| formula | space group | case | theory | remark | highest zone-center phonon [cm-1] |
|---|---|---|---|---|---|
| Cs1 F6 Hg1 Y1 | P312, trigonal | ε_[0001] = +2%, uniaxial | DFT (PBEsol) | without LO-TO splitting | 440 |
| Al1 Ca1 La2 | P4mm, tetragonal | - | DFT (PBEsol) | without LO-TO splitting | 215 |